amorphous InGaZnO4 of low density (4.75 g/cm³), Zn atom (bonded to 4 O at 1.90 to 2.12 Å), defect-free, quenched sample 8 by r²SCAN with semicore states (remark: such values missed their lab check; a learned potential made the glass) -> ⁶⁷Zn C_Q 18.6 MHz